Simulation summary

When an O atom (bonded to 2 In and 1 Zn; 3.17 Å from the defect) at interstitial H (charge -1; as H on metal; nearest metals In at 1.7 Å, Zn at 3.2 Å, Ga at 3.4 Å, Ga at 3.7 Å and Zn at 3.8 Å) in low-density non-crystalline InGaZnO₄ (mass density 4.75 g/cm³) is calculated with LAK on r²SCAN geometries (remark: such values missed their lab check; a learned potential made the glass; usually not the lowest form at this charge), the quadrupole coupling C_Q of ¹⁷O is 4.59 MHz. We ran PBEsol ΔSCF on r²SCAN+rVV10 geometries on an O atom (in Cl3H2HfO3Zr; bonded to Hf and Zr) of the adsorbed product of the step Zr-O-H* + HfCl4 → Zr-O-HfCl3* + HCl (earlier: ZrCl4 binds at O-H and loses Cl as HCl, then H2O replaces the grafted group's Cl with OH, releasing HCl (three times)) on silanol-terminated SiO₂ (α-cristobalite, (101) face) with 4.9 single ≡Si–OH sites per nm² (areal coverage of 0.61 per square nanometer) (remark: not checked against measurements; the product may have lower forms) and found that its core-level O 1s binding-energy shift (relative to O bonded to 2 H in gaseous H2O) is -3.38 eV.